HSE06 predicts that ZnCr2VO6 in P1, no. 1 has a calculated min. direct gap of 2.56 eV. GW (G0W0@r2SCAN) gives PZT 50/50 (Pb2ZrTiO6) in Cm, no. 8 a calculated min. direct gap of 4.36 eV, a renormalisation factor Z at the valence-band maximum of 0.77, a renormalisation factor Z at the conduction-band minimum of 0.81, a calculated band gap in the presence of spin-orbit coupling of 4.03 eV and a calculated direct gap Eg,dir with spin-orbit coupling included of 4.14 eV. HSE06 predicts that TlY3O6 in R-3, no. 148 has a calculated min. direct gap of 3.77 eV, a calculated band gap in the presence of spin-orbit coupling of 3.67 eV and a calculated direct gap Eg,dir with spin-orbit coupling included of 3.76 eV. HSE06 predicts that Ba2CaSb2 in Ibam, no. 72 has a calculated min. direct gap of 1.16 eV, a calculated band gap in the presence of spin-orbit coupling of 1.10 eV and a calculated direct gap Eg,dir with spin-orbit coupling included of 1.10 eV. HSE06 gives InAlIrO6 in P-31c, no. 163 a calculated min. direct gap of 1.80 eV. HSE06 gives NbSeCl in R3m, no. 160 a calculated min. direct gap of 1.95 eV and a calculated band gap in the presence of spin-orbit coupling of 1.45 eV. HSE06 gives MgFeP2O7 in P-1, no. 2 a calculated min. direct gap of 4.32 eV. HSE06 gives mullite-type SmMn2O5 (remark: 4f levels left out) a calculated min. direct gap of 3.13 eV. HSE06 gives MnPdS4 in Imma, no. 74 a calculated min. direct gap of 0.75 eV. HSE06 gives PbFeBr5 in C2/c, no. 15 a calculated min. direct gap of 1.73 eV and a calculated band gap in the presence of spin-orbit coupling of 1.60 eV. r2SCAN predicts that potassium triniobate (KNb3O8) in Pmmn, no. 59 has a calculated min. direct gap of 3.32 eV. HSE06 predicts that C10H17Cl4N3V in P-1 has a calculated min. direct gap of 3.54 eV. HSE06 gives Ba9Ta2(N3)N9 in P-1, no. 2 a calculated min. direct gap of 2.23 eV, a calculated band gap in the presence of spin-orbit coupling of 2.20 eV and a calculated direct gap Eg,dir with spin-orbit coupling included of 2.22 eV. r2SCAN+U gives CsFeBP2O8(OH) in P21/c, no. 14 a calculated min. direct gap of 3.03 eV. HSE06 predicts that CoPa2S6 in P21/c, no. 14 has a calculated min. direct gap of 1.22 eV and a calculated band gap in the presence of spin-orbit coupling of 1.02 eV. HSE06 predicts that AgSnBr3 in P21/m, no. 11 has a calculated min. direct gap of 3.42 eV, a calculated band gap in the presence of spin-orbit coupling of 3.02 eV and a calculated direct gap Eg,dir with spin-orbit coupling included of 3.31 eV.